crystal & system & theory & remark & reaction energy for chemisorption from the gas, with reaction at the surface (negative = exothermic) [eV] \\
\hline
Zr(NMe2)4 adsorbed on amorphous SiO2 with 4.1 OH per nm² & coverage 0.69 per nm², reacted: ZrC8H26N4 (with H2 from the surface, on O) & ωB97M-V//r²SCAN+rVV10 & the same calculation in r2SCAN+rVV10 missed its lab check; one small patch, and a learned potential made the glass; the surface is metastable, as it has a lower form; other products may be lower & -3.75 \\
HCl adsorbed on the clean m-HfO2(-111) surface & coverage 0.76 per nm², reacted: split into Cl (on Hf) and H (on O), 1 Cl-H bond opened & r²SCAN+rVV10 & not checked against measurements & -2.21 \\
SF4 on a Si(100)-(2×1) slab whose dimers each hold one OH and one H, with all OH on the same side of the row & coverage 0.85 per nm², reacted: split into SF2 (unbound) and 2 × F (on Si), 2 S-F bonds opened & r²SCAN+rVV10 & not checked against measurements; other products may be lower & -2.28 \\
O3 adsorbate on dimerized Si0.5Ge0.5(100), 2×1 reconstruction, every dimer atom carrying exactly one H & coverage 0.82 per nm², reacted: split into O (on Si) and O2 (on Ge and Si), 1 O-O bond opened & RPBE-D3//r²SCAN+rVV10 & not checked against measurements; one random arrangement of the alloy; other products may be lower & -6.42 \\
MoF6 adsorbed on bare Ru(0001) & coverage 0.99 per nm², reacted: split into MoF5 (on Ru) and F (on Ru), 1 Mo-F bond opened & vdW-DF2 & the same calculation in r2SCAN+rVV10 missed its lab check; other products may be lower & -1.79 \\
F2 adsorbed on the hydroxylated α-Al2O3 (0001) surface (15.3 bridging OH nm⁻²) & coverage 0.73 per nm², reacted: split into F (on O) and HF (with H from the surface, unbound), 1 F-F bond opened & r²SCAN+rVV10 & not checked against measurements & -2.36 \\
GaEt3 adsorbed on bare Ir(111) & coverage 0.98 per nm², reacted: split into GaC2H5 (on Ir) and 2 × C2H5 (on Ir), 2 Ga-C bonds opened & r²SCAN+rVV10 in VASP & this method missed its lab check & -3.80 \\
AlEt3 adsorbed on bare Ge(100), with buckled dimers (p(2×2)) & coverage 0.78 per nm², reacted: split into AlC4H10 (on Ge) and C2H5 (on Ge), 1 Al-C bond opened & RPBE-D3//r²SCAN+rVV10 & the same calculation in r2SCAN+rVV10 missed its lab check; counts from the monomer, though the vapour can be largely dimers; other products may be lower & -1.76 \\